{"compound": "Sc2GaP", "space_group": "R-3m, #166", "method": "r²SCAN", "density [g/cm³]": 3.932, "mean distance to the nearest neighbour [Å]": 2.668, "lattice constant a [Å]": 3.630, "lattice constant c [Å]": 21.16, "mean distance from the Sc site to its 6 nearest neighbours [Å]": 2.745}